Calculated properties

Compound	Symmetry	Case	Theory	Remark	Work function [eV]
TaO2	I41/a	(110) surface, 3.4 Å film	SG4	-	5.22
YMg$_{2}$	I4$_{1}$/amd	(001) slab, 13.8 Å thick film	DFT-PBEsol	-	3.16
Pd$_{2}$YSi	Pnma	(100) slab, 7.3 Å thick film	DFT-HSE06	-	4.48
WTiB$_{2}$	Pmc2$_{1}$	(010) slab, 9.0 Å thick film	r2SCAN+SOC	-	4.51
GaPd$_{8}$Ge$_{2}$	Immm	(001) slab, 17.4 Å thick film	r2SCAN+SOC	-	4.86
Sn$_{2}$TaZrSe$_{8}$	P2/m	2D slab, 1L	DFT-r2SCAN	doubtful	5.53
AuO	I4$_{1}$/a	(110) slab, 12.0 Å thick film	DFT-r2SCAN	-	6.22
Cu$_{4}$Pt	I4/m	(001) slab, 3.7 Å thick film	DFT-HSE06	doubtful	4.79
FeCoGa	I4mm	(100) surface, 5.7 Å film	HSE12s	doubtful	4.09
GaTa$_{4}$GeC$_{2}$	P$\bar{6}$m2	(11$\bar{2}$0) slab, 6.3 Å thick film	DFT-HSE06	-	4.00
CuYSb$_{2}$	P4/nmm	(100) slab, 10.6 Å thick film	TASK	-	4.12
Hf4RuZn3	P4/mmm	(110) surface, 9.2 Å film	DFT-PBEsol	-	4.31